Computed values

| crystal | symmetry | system | theory | computed smallest direct gap [eV] | lab value |
|---|---|---|---|---|---|
| Pt4 S2 Se3 Te3 | Cm | free-standing 2D crystal, 1L | HSE06+D3(BJ) | 1.104 | - |
| Se6 Sn2 Zr1 | R-3 | free-standing 2D crystal, 3-layer slab | HSE06+D3 | 1.155 | - |
| Ca2 O7 Ta2(110) surface | C2/m | 10.9 Å thin film | HSE12+SOC | 6.113 | - |
| F1 K1 | Pm-3m | - | hybrid DFT (HSE06) | 8.615 | F1 K1 (rocksalt, Fm-3m): band gap 10.7 eV |
| Al1 In1 N2 | Pna21 | - | HSEsol | 2.770 | Al0.5In0.5N (alloy, wurtzite, P63mc): optical gap 2.56 eV (film, sputtered on sapphire, degenerate n-type 10^20-10^21 cm-3, Burstein-Moss shifted) |
| Mg2Zn3Se2Te3 | R3m | (11-20) surface, 4.3 Å film | DFT (LDA) | 2.362 | - |
| Mg1 S1(10-10) surface | P63mc | 10.4 Å thin film | HSE06@PBE | 1.479 | - |
| Pb4 S1 Se1 Te2(010) surface | C2/m | 8.8 Å thin film | hybrid DFT (HSE06) | 1.703 | - |